DFT results

compound & space group & case & method & remark & result \\
\hline
Mg₂CuInS₄ & I4̄2m & Mn incorporated on the Cu sublattice (MnCu), 1-in-4 replacement & PBEsol+SOC & doubtful: the moment doesn't fit the electron count, so bands are partly filled on this k-mesh & cell spin magnetic moment 4.386 μ_B; largest atomic spin magnetic moment 3.963 μ_B; largest magnitude of the atomic orbital moment μL 0.006 μ_B \\
ordered In₀.₅Ga₀.₅S & I4/mcm & - & HSE06 & - & calculated electronic band gap 0.49 eV \\
ordered W₀.₅Mo₀.₅Ni & P4/mmm & Ta incorporated on the W sublattice (TaW), 1-in-8 replacement & PBEsol & - & mean density of states in a window of roughly ±0.4 eV centred on EF 0.933 states/eV per atom \\
VS2N3Br2 & P-1 & neutral S vacancy (site 1 of 2), 32-atom cell, from the pure elements & rVV10 & - & E_f -0.23 eV \\
Hf₂PbC MAX phase (112̄0) surface & - & thickness t = 5.0 Å & r2SCAN+rVV10+SOC & - & calculated electronic band gap 0.00 eV \\
NbAu2Ag & Cm & neutral Au interstitial, 36-atom cell, from the pure elements & PBEsol & - & E_f 4.17 eV \\
NiZrGeAs & P4/nmm & - & PBEsol & without LO-TO splitting & highest Γ-point phonon frequency 267 cm-1 \\
MnTiVS₄ (010) surface & Cm & thickness t = 4.9 Å & r2SCAN & doubtful & ionisation energy 5.36 eV \\
Co2NiAg & P4mm & (110) surface, 7.3 Å film & MACE-MPA-0 (machine-learned potential) & - & specific surface energy 1.63 J/m^2 \\
LiTi₃Co₈Si₄ & Pm3̄m & - & OFR2 & doubtful & mean density of states in a window of roughly ±0.4 eV centred on EF 0.347 states/eV per atom \\
Li₂MnF₅ & C2/c & neutral missing F atom (VF) (next to 3 Li and 1 Mn), supercell of 32 atoms & r2SCAN+rVV10 & - & cell spin magnetic moment 1 μ_B; largest atomic spin magnetic moment 4.207 μ_B \\
Ga₂AlPAs₂ (010) surface & Imm2 & thickness t = 4.0 Å & r2SCAN & - & ionisation energy 5.64 eV \\